formula  space group  case  method  result  experiment
(100)-oriented Nb3Sn surface  P4/mmm, No. 123  -  DFT-r2SCAN  surface energy 1.34 J m⁻²  -
(112)-oriented TiIrGa5 surface  P4/mmm, No. 123  -  DFT-r2SCAN  vacuum work function 4.64 eV  -
Cs2Au3Se4  Fmmm  -  DFT-PBEsol  mass per unit volume 7.15 g cm⁻³; energy above the convex hull of competing phases 142 meV per atom; electronic density of states at the Fermi level N(EF) 0.64 per eV per atom  -
CrV2MoN5  P63mc, No. 186  -  DFT-r2SCAN  net magnetization 0.00 μ_B/atom  -
Cs2CeCuF6  Fm-3m, No. 225  -  r²SCAN+U  formation energy per atom -3.13 eV per atom  -
MgTiPd2  Fm-3m, No. 225  -  DFT-r2SCAN  average energy of a set of vacancies 1.25 eV  -
KNaLa2Ag(BO3)3  Ima2, No. 46  -  DFT-HSE06  computed min. direct gap 4.38 eV  -
YCuO2  P63/mmc, No. 194  -  r²SCAN+U  Wulff-averaged surface energy 1.02 J m⁻²; equilibrium morphology flatness 1; elongation of the equilibrium crystal shape 1.67; energy of formation for a particle 5 nanometres in size -2.539 eV per atom  -
Ca2Bi2O7  Imma, No. 74  -  DFT-r2SCAN  mass per unit volume 6.52 g cm⁻³; energy above the convex hull of competing phases -19 meV per atom; atomisation energy per atom 4.46 eV per atom  -
KSbTe2  Fd-3m, No. 227  -  r²SCAN+rVV10  shear elastic modulus 18 GPa; modulus of elasticity 46 GPa  -
Ni3Al4O9  C2/m  -  DFT-r2SCAN  mean atomic volume 9.3 Å³/atom  -
(001)-oriented NiTiF8 surface  Pmmn, No. 59  -  r²SCAN+rVV10  ionisation energy I at the semilocal level 10.13 eV; electron affinity (semilocal DFT) 8.51 eV  -
Ta2N  P-3m1, No. 164  without spin polarization  DFT-r2SCAN  computed band gap 0.00 eV  Ta2N (hexagonal, P63/mmc): band gap 0 eV (metallic, no gap)
Sc2Zr2GeSi2Se  Pmmn, No. 59  -  DFT-r2SCAN  elongation of the equilibrium crystal shape 1.02; equilibrium morphology flatness 2.65; Wulff area fraction of the main facet family 55 %; Wulff-averaged surface energy 0.67 J m⁻²; energy of formation for a particle 5 nanometres in size -0.996 eV per atom; Wadell sphericity of the Wulff polyhedron 0.74  -
Rb2CaSnO4  I-4, No. 82  -  DFT-HSE06  formation energy per atom -1.89 eV per atom  -
In2GeI8  C2/m, No. 12  -  r²SCAN+rVV10  K0 10 GPa  -